Calculated properties

* AlN, substitutional lithium impurity at the aluminum site neighboring a substitutional carbon impurity at the nitrogen site, charge -2, spin 1/2, about C3v symmetry, nucleus: Al with 4 N at 1.87 to 1.90 Å, 4.25 Å from the atom with the most spin, mean of 6 alike: r2SCAN on HSE06 geometries quadrupole coupling constant C$_{Q}$(²⁷Al) 2.17 MHz, Voronoi spin population of the atom 0.002 electrons
* β-Ga2O3 (C2/m) with Ta on 8.33% of the Ga sites (3.2×10²¹ cm⁻³), periodic array of neutral dopants, site beside 6 O, at the undoped r2SCAN lattice, site symmetry m, no spin-orbit coupling: LAK on r2SCAN geometries (remark: not checked against measurements; dopant states pin the Fermi level, so the carrier count is an estimate) ε$_{F}$ − ε$_{c}$ for rigid undoped-host bands at matched electron concentration 1.491 eV, N(E$_{F}$) of the undoped host with rigid bands filled to the same electron concentration 2.7e+21 per eV per cm³
* rock salt Al0.67Sc0.33N with As on 4.17% of the anion sites, cell and ions relaxed to zero stress, single Al$_{32}$Sc$_{16}$N$_{46}$As$_{2}$ SQS cell: r2SCAN+rVV10 effective coordination of Al atoms 5.2, mean bond length around Al 2.042 Å, effective coordination of Sc atoms 5.7, mean bond length around Sc 2.190 Å, effective coordination of N atoms 5.3, mean bond length around N 2.083 Å
* oxygen vacancy in amorphous indium–aluminum–zinc oxide (In:Al:Zn atomic ratio 3:1:2): DFT (r2SCAN) (remark: a learned potential made the glass; not checked against measurements; the RPA puts such levels lower in energy; some of its traps are shallow in r2SCAN, and may ionise in a larger cell) site-to-site variation (standard deviation) of the +2/0 defect level 0.39 eV, standard deviation of the (+2/0) charge transition level over sites, after any downhill hop in each charge state 0.36 eV, σ of the (+2/0) transition level over sites, same site for both charge states 0.34 eV
* monoclinic HfO$_{2}$ (#14), substitutional lanthanum impurity at the hafnium site neighboring a substitutional carbon impurity at the oxygen site, O site with 3 Hf ligands, mean bond length 2.08 Å, net spin moment 0 μB when the charge is +3 and 1 μB when it is +2: HISS (remark: it has rearranged away from the named sites; the host also self-traps holes; such barriers missed their lab check, and real ones can be far lower) classical hole-capture energy barrier from the crossing of the configuration-coordinate curves, initial charge +2 0.57 eV, Marcus barrier for hole capture in charge state +2 0.67 eV
* SiH2(NEt2)2 adsorbed on W(110), with half a layer of O in threefold hollows (2×1), coverage 0.59 per nm², intact: r2SCAN+rVV10 (remark: not checked against measurements; at best metastable, as a reacted form is lower in r2SCAN+rVV10) E$_{ad}$ (negative values indicate attraction to the surface) -1.80 eV
* Ir_2 cluster on the bare buckled-dimer Ge(100) surface in its p(2×2) cell, best structure found, including reacted configurations: r2SCAN+rVV10 (remark: this method missed its lab check; may include a change of the surface itself; an atom lies within the surface; it reacts with the surface, and a lower structure may well be missing) binding energy per atom relative to isolated adatoms (positive = bound) 0.01 eV
* the reaction CH3OH* → CH3O* + H* on Rh(111) precovered with 1.3 acac per nm², 1.57 nm² cell, acac: acetylacetonate: rev-vdW-DF2 d(O–H) at the transition state for the bond being cleaved 1.54 Å, ν‡ (magnitude of the imaginary frequency, fixed slab) 672 1/cm, Bader charge on the adsorbate in the transition state (net) -0.28 e, ZPE difference between transition state and initial state -0.24 eV
* amorphous In-Ga oxide (In:Ga = 1:2), Ga atom (bonded to 5 O at 1.89 to 2.10 Å), defect-free, quenched sample 8: r2SCAN with semicore states (remark: such values missed their lab check; a learned potential made the glass) ⁷¹Ga quadrupole coupling constant (C_Q) 24.2 MHz
* Ta_3 cluster on uncovered β-Si$_{3}$N$_{4}$(0001), no chemical reaction with the support: r2SCAN+rVV10 (remark: this method missed its lab check; rests on an intact structure that is metastable against reacting with the surface; the surface is metastable, as it has a lower form) heaped or upright minus flat-lying energy difference 4.16 eV
* the reaction Si2H6* → SiH3SiH2* + H* on Si-terminated PtSi(011) (axes b < a < c) precovered with 4.4 PF3 per nm², 1.58 nm² cell: rev-vdW-DF2 (remark: this method missed its lab check on clean surfaces' barriers; the layer rearranges into a lower form than its reference; the layer has a lower arrangement that the search missed; the barrier may be too high, as the path starts above the reactants' lowest state; counts from the reactant's rearranged layer; the top may be too high, as its layer is in a higher form than the reactant's; the search may have missed a lower arrangement of the layer) E$_{a}$ from the adsorbed reactant 1.36 eV
* added germanium atom in amorphous silicon oxycarbide with 9% C and no H, E$_{F}$ at midgap: DFT (r2SCAN) (remark: not checked against measurements; the glass is a bond-switching model; no lower charge was tried) most stable charge state 0.00 e
* V_O–N complex near the m-HfO$_{2}$(001)/a-SiO$_{2}$ interface, at a depth of 0.6 Å in amorphous SiO$_{2}$ from interface 1: DFT (r2SCAN) (remark: one site in one model; a metastable level in HSE06; the defect moves or rebonds away from this site; includes a wider rearrangement of the stack; the same calculation in HSE06 missed its lab check) ε(+1/0) − E$_{VBM}$ (monoclinic HfO$_{2}$) 2.34 eV
* Nb (Im-3m), H-N pair (interstitial H and interstitial N), 108-site supercell: DFT (r2SCAN) (remark: not checked against measurements; the interaction reaches far, so further shells and periodic images may matter) maximum binding energy among the configurations examined (attraction positive) 0.076 eV
* zinc-blende Si$_{0.5}$Ge$_{0.5}$ (#216), interstitial vanadium diffusion, an ordered alloy, path: the lowest for long-range travel, charge 0: hybrid DFT (HSE06) (remark: a change of spin could lower the barrier; not checked against measurements) lowest principal component of the activation elastic dipole tensor, transition state minus the orientation average of the ground state (positive if the crystal expands) 3.3 eV, intermediate principal value of the saddle-point elastic dipole tensor relative to the orientation-averaged ground state (positive = expansive) 6.1 eV, highest principal value of the activation elastic dipole tensor (saddle point minus orientation-averaged ground state, positive for expansion) 9.9 eV
* interstitial H in amorphous In-Sn-Zn-O with an In:Sn:Zn atomic ratio of 1:1:1, simulation cell of 150 atoms, sample ID 1, Fermi level at the conduction band bottom, energies vs. ½H$_{2}$: HSE06 (relaxed in HSE06) (remark: a learned potential made the glass; not checked against measurements) formation energy at the most stable site in charge state +1 -1.62 eV, formation energy E$_{f}$ at the most favorable site for charge -1, with the -1 state restricted to the hydride 1.02 eV
* non-crystalline Ga-Zn oxide of metal composition Ga:Zn = 1:2, O atom (bonded to 4 Zn; 2.90 Å from the defect) at an O vacancy holding one H (charge +1; as H on metal; the missing O was bonded to 1 Ga and 3 Zn; nearest metals Ga at 1.8 Å, Zn at 2.3 Å, Zn at 2.4 Å, Zn at 2.5 Å and Zn at 3.6 Å): LAK on r2SCAN geometries (remark: such values missed their lab check; a learned potential made the glass) ¹⁷O QCC (C_Q) -1.42 MHz
* amorphous 2:2:1 indium-gallium-zinc oxide, O atom (neighbours Ga at 1.87 Å (which has 4 O), Zn at 1.97 Å (4 O), Zn at 2.07 Å (5 O), In at 2.36 Å (6 O)), quenched, defect-free, sample ID 7, 1 eV broadening applied, energy calibrant: measured ZnO peak: r2SCAN with half a core hole (remark: not checked against measurements; a learned potential made the glass) O K-edge peak absorption cross section (single peak) 1.61 Mb
* ordered AlSb$_{0.5}$As$_{0.5}$ (#115), substitutional vanadium impurity at the aluminum site, chemically ordered alloy: hybrid DFT (HSE06) (remark: this method missed its lab check on levels) spectral width of the emission at room temperature (h⁺ capture, initial q = -1) 0.25 eV
* InSb (F-43m) with N on 1.56% of the Sb sites (2.3×10²⁰ cm⁻³), periodic array of neutral dopants, at the undoped r2SCAN+rVV10 lattice: DFT (r2SCAN) (remark: not checked against measurements) average relative lattice constant change expected on relaxing the supercell -0.373 %, fractional lattice constant change divided by dopant number density -16.54 Å^3, calculated bandgap shift caused solely by the dopants' lattice strain 0.068 eV
* MoO$_{2}$F$_{2}$* → MoOF$_{2}$* + O* on Mo(110) precovered with 10.7 F/nm², in-plane cell area 1.12 nm²: rev-vdW-DF2 (remark: this method missed its lab check on clean surfaces' barriers; the layer has a lower arrangement that the search missed; the layer rearranges into a higher form than its reference, and a lower one may exist; the clean surface was searched harder than the layer; only an estimate, as no saddle converged) ΔΔE_TS (covered − clean, each vs. gas phase) 1.01 eV
* bixbyite Y$_{2}$O$_{3}$, oxygen vacancy neighboring a substitutional zirconium impurity at the yttrium site, charge 0, spin 1/2, on the Y site with 6 O at a mean 2.28 Å, about C1 symmetry, nucleus: Y with 5 O at 2.22 to 2.35 Å, 3.76 Å from the atom with the most spin: r2SCAN on HSE06 geometries (remark: the isotropic part lacks core polarization) A$_{iso}$(⁸⁹Y) -17.5 MHz, A$_{dip}$(⁸⁹Y) (A∥ = A$_{iso}$ + 2A_dip) -2.07 MHz
* cyclo[CCHCHCHCH] adsorbed on Al-terminated RuAl(100) precovered with 3.7 I per nm², in-plane cell area 1.07 nm²: rev-vdW-DF2 minimum adsorbate–surface C–Al distance 2.02 Å, longest carbon-carbon bond length in the adsorbate 1.45 Å, maximum C-H bond length within the adsorbate 1.10 Å
* gaseous Mo(CH3)Br3: PW6B95-D3(BJ)//ωB97X-D3(BJ) (remark: the singlet is spin-contaminated, so the true gap may be twice this) singlet–triplet splitting E(S) − E(T) 34.6 kJ/mol
* gas-phase ligand-exchange reaction TiH$_{2}$I$_{2}$ + AlH$_{3}$ → TiH$_{3}$I + AlH$_{2}$I: collision-limit rate theory on CCSD(T)//ωB97X-D3(BJ) (remark: not checked against measurements; no saddle was found, and the real rate may be far lower; the pair may be trapped as a complex) upper bound on log10(k$_{∞}$/cm³ molecule⁻¹ s⁻¹) at 100 °C -17.1, upper bound on log10(k$_{∞}$/cm³ molecule⁻¹ s⁻¹) at 200 °C -15.3, upper bound on log10(k$_{∞}$/cm³ molecule⁻¹ s⁻¹) at 300 °C -14.1, upper bound on log10(k$_{∞}$/cm³ molecule⁻¹ s⁻¹) at 400 °C -13.2
* non-crystalline In-Zn oxide of metal composition In:Zn = 1:5, O atom (bonded to 1 In and 3 Zn; 2.78 Å from the defect) at interstitial H (charge -1; as a hydroxyl; nearest metals Zn at 2.5 Å, Zn at 2.5 Å, Zn at 2.6 Å, Zn at 2.7 Å and In at 2.9 Å): HSE06 on r2SCAN geometries (remark: such values missed their lab check; a learned potential made the glass; it may ionize in a larger cell; metals trap two of the electrons, and in HSE06 such forms are almost never as stable as charge +1; includes a lasting rearrangement of the glass) ¹⁷O QCC (C_Q) 1.82 MHz
* reaction SiH$_{3}$Cl* → SiH$_{2}$Cl* + H* on Ni-terminated δ-Ni$_{2}$Si(100) (axes b < a < c) precovered with 5.7 CO per nm², in-plane cell area 1.05 nm²: rev-vdW-DF2 (remark: not checked against measurements; the layer rearranges into a higher form than its reference, and a lower one may exist; it may split as it lands) reaction energy for separately adsorbed reactants and products -0.01 eV
* TiSi$_{2}$ (#63), titanium vacancy migration, self-diffusion, a < c < b setting, each rich limit at the elemental reference or where the vacancy formation energy reaches zero, other phases ignored: PBEsol on r2SCAN geometries (remark: the same calculation in r2SCAN missed its lab check; an upper bound; diffusion in real samples may be far faster) activation energy of diffusion with equilibrium vacancies, Ti-rich 8.67 eV, activation energy of diffusion with equilibrium vacancies, Si-rich 6.65 eV
* reaction Ru(C6H6)(chd)* → Ru(cyclo[CH2CHCHCHCHCH])(C6H6)* + H* on Ru(0001) precovered with 7.5 CO per nm², 1.59 nm² cell, chd: 1,3-cyclohexadiene: r2SCAN+rVV10//rev-vdW-DF2 (remark: the same calculation in rev-vdW-DF2 missed its lab check on clean surfaces' barriers; any barrier to entering the layer is left out) transition-state level on the energy profile, with the gas-phase reactant as zero -1.15 eV
* HF* → F* + H* step on HfSi(210) terminated by Si (axes b < c < a): r2SCAN+rVV10//rev-vdW-DF2 (remark: the same calculation in rev-vdW-DF2 missed its lab check) E$_{a}$ from the adsorbed reactant 0.04 eV, transition-state level on the energy profile, with the gas-phase reactant as zero -0.71 eV
* amorphous 2:1:3 indium-gallium-zinc oxide, O atom (of a hydroxyl; neighbours Zn at 1.97 Å (which has 4 O), Zn at 1.97 Å (4 O), Zn at 2.10 Å (4 O); H at 0.986 Å; 0.99 Å from the defect) at interstitial H (charge +1; as a hydroxyl; nearest metals Zn at 2.4 Å, Zn at 2.5 Å, Zn at 2.6 Å, Ga at 2.9 Å and Zn at 3.2 Å): DFT (r2SCAN) (remark: not checked against measurements; a learned potential made the glass; includes a lasting rearrangement of the glass; without the cell's charged background, about 0.2 eV higher per unit of positive charge; with the core hole its sign may differ) initial-state oxygen 1s core-electron binding energy minus its mean value in the film without defects 1.22 eV, initial-state O 1s core-level shift (CLS) from the same atom's binding energy in the pristine structure 1.18 eV
* 4H-SiC with a nitrided SiO$_{2}$ dielectric on its polar faces, Si atom (bonded to 1 H at 1.74 Å and 4 C at 1.90 to 1.98 Å; bonded to the added H; 3.2 Å into the 4H-SiC from the interface at the Si face (0001) of 4H-SiC) at interstitial H (charge -1; 2.5 Å into the 4H-SiC from the interface at the Si face (0001) of 4H-SiC) in a stack: r2SCAN ΔSCF on HSE06 geometries (remark: atoms' shifts narrowly missed their lab check; one small model of the interface; the frozen core made Si's shifts 12% too large in test molecules) defect-induced shift in the Si 2p binding energy of the same atom -0.58 eV